1. Ca4PdAg (P4/mcc), Ni(Pd) center, 1/4 substitution: PET-OMat-S (machine-learned potential) energy of substitution 1.4 eV